First-principles data

| Formula | Space group | Functional | Density of states within about 0.4 eV of the Fermi level [states/eV per atom] | Spin polarisation near the Fermi level [%] | Largest spin moment on one atom [μB] |
|---|---|---|---|---|---|
| HfFeAg₄ | F4̄3m | AM05 | 1.188 | -58.33 | 2.811 |